Within DFT-HSE06, Ga2Ge2O7 (010) in No. 14 (4.9 Å film) is found to have an IP of 8.8 eV. Sr2Ca4La (11-20) in No. 156 (5.8 Å film) was studied in DFT-r2SCAN, where its mean nearest-neighbour distance equals 3.754 angstrom, its film thickness measured between the outermost atomic centers equals 4.611 angstrom and its shortest nearest-neighbor distance equals 2.856 angstrom. A 2D sheet of As2Se3 in No. 164 (1 layer) was studied in PBEsol+D3(BJ), where its conduction band minimum below the vacuum level equals 4.5 eV. Within AM05, Au substituting for Co (Au_{Co}) in SrCo2Al9 in No. 191 (1 in 4) is found to have a density of states N(E) averaged over approximately EF ± 0.4 eV of 0.272 states/eV per atom. Ti2CSb (11-20) in No. 166 (4.8 Å film) was studied in DFT-r2SCAN, where its E_vac − EF equals 4.2 eV. A neutral Mg-on-Sc antisite (13-fold site) in Mg3Sc4Cu in P4/mmm (32-atom cell, from the pure elements) was studied in optPBE-vdW (remark: doubtful: it includes the strain energy of another functional's geometry), where its formation enthalpy equals 0.2 eV. Within DFT (LDA), MgY2Zn2Cd2 in No. 12 is found to have a density of states N(E) averaged over approximately EF ± 0.4 eV of 0.618 states/eV per atom. P substituting for Cu in 2H-YCuO2 in P63/mmc (1 in 8) was studied in DFT-HSE06, where its computed maximum gap around the Fermi energy equals 1.573 eV, its computed HOMO-LUMO gap equals 1.573 eV, its M_tot per cell equals 2 Bohr magnetons and its highest spin moment of any atom equals 0.499 Bohr magnetons. In the lab, undoped YCuO2 (phase not stated) shows an optical gap of 3.5 eV. Within optPBE-vdW, As substituting for N (As_{N}) (next to 3 Hf and 3 Sc) in Sc3Hf2N4 in No. 12 (1 in 12) is found to have a density of states N(E) averaged over approximately EF ± 0.4 eV of 0.346 states/eV per atom. Within DFT-PBEsol, KCu4S3 in No. 123 is found to have an a-axis length of 3.812 angstrom and a lattice constant c of 9.192 angstrom. Measurements on it find a = 3.908, c = 9.28 Å (KCu4S3 type, single crystal, X-ray diffraction). Within BEEF-vdW, La7Bi3N2 (100) in No. 65 (7.7 Å film) is found to have an E_vac − EF of 3.0 eV. Ba2Pt4InSn (10-10) in No. 164 (4.0 Å film) was studied in DFT-HSE06, where its E_vac − EF equals 2.5 eV.